DFT results

When rhombohedral PbZnS2 (R-3m, #166) is calculated with PBE+SOC (remark: doubtful: the gap is so narrow that the bands may be inverted), the electron effective mass is 0.23 m_0.
We ran PBE+D3(BJ) on monoclinic HfPtS4 (C2/m, #12) and found that its electron effective mass is 0.39 m_0.
When rhombohedral Al2PAs (R3m, #160) is calculated with DFT (LDA), the electron effective mass is 0.32 m_0.
We ran DFT-PBEsol on monoclinic MgZn5O6 (Cm, #8) (-2.25% biaxial strain in the (001) plane, other dimensions held) and found that its electron effective mass is 0.21 m_0.
We ran RPBE on tetragonal Mg4AlNbO8 (I-4, #82) and found that its electron effective mass is 4.92 m_0.
When zinc aluminate spinel (-0.8% biaxial strain in the (001) plane) is calculated with DFT-PBE (remark: doubtful: the differences between the cells may be largely numerical noise or rounding), the electron effective mass is 0.34 m_0.
We ran GLLB-SC on arsenopyrite-type RuSbS (+1.5% uniaxial strain along [010], other dimensions held) and found that its electron effective mass is 1.69 m_0.
When rhombohedral Li2TaNbO6 (R-3, #148) (+4.5% shear strain between [11-20] and [1-100]) is calculated with DFT-PBE (remark: doubtful), the electron effective mass is 0.62 m_0.
When a two-dimensional (2D) nanosheet of As4Se4BrClI2 (+1.5% uniaxial strain along a shortest lattice vector) is calculated with TPSS (remark: doubtful: the k-points may have missed a band edge, or a crossing of bands), the electron effective mass is 0.40 m_0.
When MoSeTe (P-6m2) is calculated with revPBE, the electron effective mass is 0.71 m_0.
When orthorhombic SnZrGe2O8 (Pmm2, #25) is calculated with DFT-PBE, the electron effective mass is 0.23 m_0.
We ran r2SCAN+D3(BJ)-ATM on In4SbP3 (P-43m) and found that its electron effective mass is 0.04 m_0.
When trigonal Mo4SSe7 (P3m1, #156) (+1% biaxial strain in the (0001) plane) is calculated with rev-vdW-DF2, the electron effective mass is 0.70 m_0.
We ran SCAN on rhombohedral calcium cyanamide (R-3m, #166) (+2.4% uniaxial strain along [11-20], other dimensions held) and found that its electron effective mass is 0.59 m_0.
When trigonal ScYAl2O6 (P-3m1, #164) (-3% biaxial strain in the (0001) plane, other dimensions held) is calculated with DFT (LDA), the electron effective mass is 1.08 m_0.
When tetragonal K4SrSe2F2 (P4/mmm, #123) is calculated with PBE+D3(BJ), the electron effective mass is 0.44 m_0.
When delta-MgB2H8 (+0.5% biaxial strain in the (100) plane) is calculated with r2SCAN+D4, the electron effective mass is 0.60 m_0.
When monoclinic CaPbZrTiO6 (Pm, #6) (+3% biaxial strain in the (010) plane) is calculated with SCAN (remark: doubtful), the electron effective mass is 1.26 m_0.
We ran vdW-DF-C09 on rhombohedral Y2ScInN4 (R3m, #160) (-4.5% biaxial strain in the (0001) plane, other dimensions held) and found that its electron effective mass is 0.32 m_0.
When monoclinic Mo4SSe3Te4 (Pm, #6) is calculated with rev-vdW-DF2 (remark: doubtful), the electron effective mass is 0.64 m_0.
We ran DFT-PBE on rhombohedral PbZnSeTe (R3m, #160) and found that its electron effective mass is 0.45 m_0.
We ran DFT-PBEsol on orthorhombic bismuth niobate (Cmmm, #65) and found that its electron effective mass is 0.52 m_0.
When rhombohedral InGaO3 (R32, #155) (-1.2% biaxial strain in the (0001) plane) is calculated with DFT-PBE, the electron effective mass is 0.17 m_0.
We ran DFT-PBE on AlTaO4 (C2/m) (-0.5% uniaxial strain along [010]) (remark: doubtful) and found that its electron effective mass is 1.30 m_0.